SOGGA run on monoclinic Pt4Ni (C2/m) (remark: doubtful: the average over energy may be far from the value at the Fermi level itself, and can even change the other way) finished: density of states within about 0.4 eV of the Fermi level = 1.463 states/eV per atom
r2SCAN run on tetragonal Ir4Ni5 (I4/mmm), V_Ni⁰ (next to 8 Ir and 4 Ni), 27-atom cell finished: density of states within about 0.4 eV of the Fermi level = 1.351 states/eV per atom
HSE06 run on rhombohedral Sc4Pt2AgCu (R-3m) finished: density of states within about 0.4 eV of the Fermi level = 0.500 states/eV per atom
optB88-vdW run on Ta2CrB2 (P4/mbm), Ga substituting for B, 1 in 12 finished: density of states within about 0.4 eV of the Fermi level = 0.307 states/eV per atom
OFR2 run on cubic MnAl12 (Im-3), Pb_Mn, 1 in 4 finished: density of states within about 0.4 eV of the Fermi level = 0.377 states/eV per atom
r²SCAN+SOC run on YPt2Ge (Pnma), Al substituting for Ge, 1 in 8 finished: density of states within about 0.4 eV of the Fermi level = 0.333 states/eV per atom
rVV10 run on trigonal HfTaS2Te2 (P3m1), V_S⁰ (next to 3 Ta), 24-atom cell finished: density of states within about 0.4 eV of the Fermi level = 0.430 states/eV per atom
r2SCAN run on monoclinic MgAu5Ag2 (C2/m), V_Mg⁰, 32-atom cell finished: density of states within about 0.4 eV of the Fermi level = 0.283 states/eV per atom
LDA run on TiMo3Se8 (Pmm2), neutral Ti-on-Mo antisite (site 3 of 3), 48-atom cell finished: density of states within about 0.4 eV of the Fermi level = 0.510 states/eV per atom
PBEsol run on cubic VRuCoGa (F-43m), Ti_V, 1 in 8 finished: density of states within about 0.4 eV of the Fermi level = 0.853 states/eV per atom, spin polarisation near the Fermi level = 45.11 %, net spin moment of the cell = 6.737 μB, largest spin moment on one atom = 0.736 μB
PBEsol run on hexagonal Mn2IrN (P-6m2), Zn_Mn, 1 in 18 (remark: doubtful) finished: density of states within about 0.4 eV of the Fermi level = 0.942 states/eV per atom, spin polarisation near the Fermi level = 1.37 %, net spin moment of the cell = 4.66 μB, largest spin moment on one atom = 0.887 μB
r2SCAN run on MnCoGa2 (P4/mmm), neutral Mn vacancy, 32-atom cell (remark: doubtful) finished: density of states within about 0.4 eV of the Fermi level = 0.520 states/eV per atom, spin polarisation near the Fermi level = -14.77 %, net spin moment of the cell = 17.9 μB, largest spin moment on one atom = 3.544 μB
BEEF-vdW run on trigonal Fe2Co19Pd9 (P31m), close pair finished: density of states within about 0.4 eV of the Fermi level = 1.004 states/eV per atom, spin polarisation near the Fermi level = -68.83 %, net spin moment of the cell = 40.94 μB, largest spin moment on one atom = 2.907 μB
PBEsol run on tetragonal gadolinium tetraboride (GdB4) (P4/mbm), Ga_B (site 3 of 3), 1 in 32 finished: density of states within about 0.4 eV of the Fermi level = 0.189 states/eV per atom, spin polarisation near the Fermi level = -33.20 %, net spin moment of the cell = 55.39 μB, largest spin moment on one atom = 6.890 μB
r2SCAN run on rhombohedral Ti3VTe6 (R-3), Zr_Ti (6-fold site), 1 in 12 (remark: doubtful: the cell isn't fully relaxed) finished: density of states within about 0.4 eV of the Fermi level = 0.567 states/eV per atom, spin polarisation near the Fermi level = 60.57 %, net spin moment of the cell = 19.79 μB, largest spin moment on one atom = 2.535 μB
HISS run on hexagonal MoIr3 (P6_3/mmc), Au_Ir, 1 in 18 finished: density of states within about 0.4 eV of the Fermi level = 0.465 states/eV per atom
r2SCAN run on Pt2Co4Ni3IrAl10 (Cm) finished: density of states within about 0.4 eV of the Fermi level = 0.258 states/eV per atom, spin polarisation near the Fermi level = 9.12 %, largest spin moment on one atom = 1.311 μB
PBEsol run on PdAu3Al (C2/m), neutral N interstitial, 30-atom cell finished: density of states within about 0.4 eV of the Fermi level = 0.299 states/eV per atom
BEEF-vdW run on orthorhombic Ta2Nb10Sn3As (Pmmm), Pb_Sn (next to 10 Nb and 2 Ta), 1 in 6 finished: density of states within about 0.4 eV of the Fermi level = 1.010 states/eV per atom
BLYP run on monoclinic TaWSi4 (C2/m), V_Si⁰ (next to 5 Si, 2 Ta and 3 W), 36-atom cell finished: density of states within about 0.4 eV of the Fermi level = 0.336 states/eV per atom
v2-sregTM run on Ti2InGa (P4/mmm), Hf substituting for Ti, 1 in 16 finished: density of states within about 0.4 eV of the Fermi level = 0.728 states/eV per atom
mBEEF run on ScVFe4 (F-43m), W substituting for Sc, 1 in 4 (remark: doubtful) finished: density of states within about 0.4 eV of the Fermi level = 0.891 states/eV per atom, spin polarisation near the Fermi level = -30.88 %, net spin moment of the cell = 24.75 μB, largest spin moment on one atom = 2.473 μB
HSE06 run on orthorhombic Sc2ZrNiCu2Al2Ga (Amm2) finished: density of states within about 0.4 eV of the Fermi level = 0.397 states/eV per atom, energy of mixing from Sc2ZrNiCu2Al3 and Sc2ZrNiCu2Ga3 in the Amm2 structure = -1.212 meV/atom
LDA run on orthorhombic Cu4ZnAl3 (Pmma), Sn_Al (site 1 of 3), 1 in 12 finished: density of states within about 0.4 eV of the Fermi level = 0.221 states/eV per atom
LDA run on LaCo2 (P6/mmm) finished: density of states within about 0.4 eV of the Fermi level = 1.110 states/eV per atom, spin polarisation near the Fermi level = -48.02 %, largest spin moment on one atom = 0.696 μB
r2SCAN run on orthorhombic Nb8Ir (Fmmm), V_Ir⁰, 36-atom cell finished: density of states within about 0.4 eV of the Fermi level = 0.970 states/eV per atom
PBEsol run on tetragonal ScMnRh2 (P4/mmm), Ti_Sc, 1 in 8 finished: density of states within about 0.4 eV of the Fermi level = 0.499 states/eV per atom, spin polarisation near the Fermi level = 42.94 %, net spin moment of the cell = 34.76 μB, largest spin moment on one atom = 3.708 μB
AM05 run on tetragonal FeCoPd2P2 (P-4m2) finished: density of states within about 0.4 eV of the Fermi level = 0.606 states/eV per atom
PBEsol+SOC run on orthorhombic TaTe2Se2 (Pma2) finished: density of states within about 0.4 eV of the Fermi level = 0.329 states/eV per atom
r²SCAN+rVV10 run on Ni2Al3 (I4/mmm) finished: density of states within about 0.4 eV of the Fermi level = 0.256 states/eV per atom
optB88-vdW run on Fe2AlB2 MAB phase, Mn_Fe, 1 in 10 finished: density of states within about 0.4 eV of the Fermi level = 0.509 states/eV per atom, spin polarisation near the Fermi level = 2.34 %, net spin moment of the cell = 10.81 μB, largest spin moment on one atom = 1.198 μB
r2SCAN run on cubic SrPd4In (F-43m), Pd_In⁰, 24-atom cell finished: density of states within about 0.4 eV of the Fermi level = 0.521 states/eV per atom